Simulation summary

Pb$_{2}$ZrSnO$_{6}$ (lead zirconium tin oxide) in P4mm, No. 99
functional: revTPSS
electron effective mass m*: 0.34 mₑ

Sn2ZrTiO6 in Amm2
functional: RPBE
calculated bandgap: 1.72 eV